{"formula": "Cu2CoGeS4", "sg": "I-42m", "case": "Ag substituting for Cu, 1 in 8", "xc": "HSE", "remark": "not the ground state", "theoretical widest gap near the Fermi level [eV]": 1.579, "theoretical gap between filled and empty levels [eV]": 1.579, "net spin moment of the cell [μB]": 12, "largest spin moment on one atom [μB]": 2.573}
{"formula": "NaAlSi", "sg": "P4/nmm", "case": "neutral Al-on-Na antisite, 24-atom cell", "xc": "r²SCAN", "mean outward shift of the defect site's first shell of neighbours [Å]": -0.041, "largest shift of a host atom [Å]": 0.100}
{"formula": "monoclinic SnSi2Ge3", "sg": "C2/m", "xc": "LDA", "remark": "doubtful: it includes the strain energy of another functional's geometry", "formation energy [eV/atom]": 0.09}
{"formula": "orthorhombic W3CrB4(010) surface", "sg": "Imm2", "case": "slab thickness = 7.7 Å", "xc": "LDA", "magnetic moment [μB/atom]": 0.10}
{"formula": "BaSrAg8Zn2", "sg": "P-6m2", "xc": "r2SCAN+SOC", "density of states within about 0.4 eV of the Fermi level [states/eV per atom]": 0.368, "energy of mixing from SrAg4Zn and BaAg4Zn in the P-6m2 structure [meV/atom]": 0.361}
{"formula": "Ga3BN3P", "sg": "P3m1", "case": "neutral N-on-P antisite, 32-atom cell", "xc": "HSE", "theoretical widest gap near the Fermi level [eV]": 1.532, "theoretical gap between filled and empty levels [eV]": 1.532}
{"formula": "Y3ZnAl2", "sg": "P4/mmm", "case": "neutral Zn vacancy, 24-atom cell", "xc": "r²SCAN", "density of states within about 0.4 eV of the Fermi level [states/eV per atom]": 0.571}
{"formula": "orthorhombic InGaNAs", "sg": "Pmc2_1", "xc": "r2SCAN+D4", "formation energy [eV/atom]": -0.29}
{"formula": "hexagonal Hf3Zr3GaBi2", "sg": "P-62m", "xc": "MS1", "density of states within about 0.4 eV of the Fermi level [states/eV per atom]": 0.412, "energy of mixing from Hf6GaBi2 and Zr6GaBi2 in the P-62m structure [meV/atom]": -47.39}
{"formula": "NaNpCO5", "sg": "Pmn21", "case": "(100) surface, 9.7 Å film", "xc": "HISS", "electron affinity [eV]": 2.11}
{"formula": "Ag2Cu5", "sg": "I4/mmm", "case": "(001) surface, 11.9 Å film", "xc": "HSE12s", "remark": "doubtful: it includes the strain energy of another functional's geometry", "surface energy [J/m2]": 0.79}
{"formula": "orthorhombic CrIr3(001) surface", "sg": "Pmmn", "case": "slab thickness = 9.3 Å", "xc": "TM", "theoretical band gap [eV]": 0.00}
{"formula": "trigonal PtAgF6", "sg": "P-31c", "case": "neutral v_Ag defect, 48-atom supercell, referenced to the pure elements", "xc": "r2SCAN+SOC", "formation energy [eV]": 2.80}
{"formula": "2H-YCuO2", "case": "Cu-site vanadium, 1 in every 8 substituted", "xc": "HSE", "remark": "doubtful: it includes the strain energy of another functional's geometry", "substitution energy [eV]": -0.39}
{"formula": "Mn2Ga2Se5", "sg": "P-3m1", "xc": "SevenNet-0 (machine-learned potential)", "remark": "not the ground state; doubtful: it includes the strain energy of another functional's geometry", "formation energy [eV/atom]": -0.51}
{"formula": "A15 Ta3Sn", "case": "W_Sn defect, 1 in every 8 substituted", "xc": "HSE", "substitution energy [eV]": -0.02}
{"formula": "hexagonal La2Ni2GeAs", "sg": "P-6m2", "case": "Sr_La defect, 1 in every 8 substituted", "xc": "r²SCAN", "lattice constant a [Å]": 4.138, "lattice constant c [Å]": 8.501, "mean distance from the doped site to its 12 nearest neighbours [Å]": 3.220, "change in volume per atom [%]": 0.448}
{"formula": "BaSrAgSb", "sg": "F-43m", "case": "neutral Ba vacancy, 32-atom cell", "xc": "HSE", "remark": "doubtful: the k-mesh, or the interpolation on it, may be too coarse", "theoretical widest gap near the Fermi level [eV]": 0.382}
{"formula": "rhombohedral NaAcPo2(11-20) surface", "sg": "R-3m", "case": "slab thickness = 9.6 Å", "xc": "HSE03", "ionization potential [eV]": 4.68}
{"formula": "Cr2FePt9", "sg": "P4/mmm", "case": "neutral Pt-on-Fe antisite, 48-atom cell, from the pure elements", "xc": "mBEEF", "remark": "doubtful: it includes the strain energy of another functional's geometry", "formation energy [eV]": 1.52}
{"formula": "tetragonal Ba2Ag3ZnAl4", "sg": "P-4m2", "case": "neutral Ba_i defect, 30-atom host supercell", "xc": "r²SCAN", "largest shift of a host atom [Å]": 2.017}
{"formula": "cubic Cr2FeAl(110) surface", "sg": "F-43m", "case": "slab thickness = 6.0 Å", "xc": "GGA-PBEsol", "remark": "doubtful", "mean distance to the nearest neighbour [Å]": 2.388, "distance between the film's outermost nuclei [Å]": 4.705, "shortest distance between two atoms [Å]": 2.321}
{"formula": "orthorhombic Ti3Ni4Ge2Si2", "sg": "Immm", "xc": "r²SCAN", "density of states within about 0.4 eV of the Fermi level [states/eV per atom]": 0.509}
{"formula": "Ni2Cu3Al3", "sg": "P-62m", "case": "(10-10) surface, 5.6 Å film", "xc": "HSE", "work function [eV]": 4.47}
{"formula": "tetragonal Ba2V5O9", "sg": "P4/mmm", "case": "neutral Va_O defect (site 4 of 4), 32-atom host supercell", "xc": "r2SCAN+rVV10", "remark": "doubtful", "density of states within about 0.4 eV of the Fermi level [states/eV per atom]": 0.385, "spin polarisation near the Fermi level [%]": 52.96, "net spin moment of the cell [μB]": 5.2, "largest spin moment on one atom [μB]": 1.069}
{"formula": "monoclinic CaZnAs(010) surface", "sg": "C2/m", "case": "slab thickness = 4.2 Å", "xc": "HSE12s", "electron affinity [eV]": 2.57}
{"formula": "monoclinic Ba5Bi2O2(010) surface", "sg": "C2/m", "case": "slab thickness = 11.1 Å", "xc": "r²SCAN", "surface energy [J/m2]": 0.46}
{"formula": "Sc2Mo2BC2", "sg": "P1", "xc": "GGA-PBEsol", "volume [Å³/atom]": 13.0}
{"formula": "cubic Sc4C3", "sg": "I-43d", "case": "Sb_C defect, 1 in every 12 substituted", "xc": "r2SCAN+D3(BJ)-ATM", "theoretical widest gap near the Fermi level [eV]": 0.430, "theoretical gap between filled and empty levels [eV]": 0.000}
{"formula": "Au5Ag", "sg": "P-62m", "xc": "r²SCAN", "lattice constant a [Å]": 5.005, "lattice constant c [Å]": 4.845, "density [g/cm³]": 17.27, "mean distance to the nearest neighbour [Å]": 2.889, "shortest distance between two atoms [Å]": 2.889}
{"formula": "La4Pd2Sn5", "sg": "C2/m", "case": "(110) surface, 8.6 Å film", "xc": "r²SCAN", "surface energy [J/m2]": 1.08}
{"formula": "tetragonal HfZrNi2Ge4", "sg": "P4mm", "xc": "GAM", "density of states within about 0.4 eV of the Fermi level [states/eV per atom]": 0.590}